DFT results

Compound & Case & Theory & Remark & Log10 of the uptake rate on Co(0001) over that on SiO2 (150 °C) & Log10 of the uptake rate on Co(0001) over that on SiO2 (250 °C) & Log10 of the uptake rate on Co(0001) over that on SiO2 (350 °C) \\
\hline
clean Co(0001) vs. amorphous SiO2 with 4.1 OH/nm² & initial uptake of (cyclopentadienyl)tris(dimethylamido)hafnium with no inhibitor, precursor supplied at 10 Pa & transition-state theory on rev-vdW-DF2//r2SCAN+rVV10 (no better than guessing on published processes) & this method missed its lab check on sticking probabilities; first steps on ideal surfaces, not a film's selectivity; one patch of a glass that a learned potential made; the slab has a lower form; this approach missed its lab check on selectivity; uptake on Co(0001) may be too high & 0.0 & 0.0 & 0.0 \\